Simulation summary

r2SCAN meta-GGA predicts that WC-type tantalum arsenide (biaxially strained by +1.5% in the (0001) plane) has a density of states within about 0.4 eV of the Fermi level of 0.179 states/eV per atom.

r2SCAN meta-GGA gives the MnFeSSe(11-20) surface (R3m) (film thickness 3.5 Å) a magnetic moment of 1.8 μB/atom.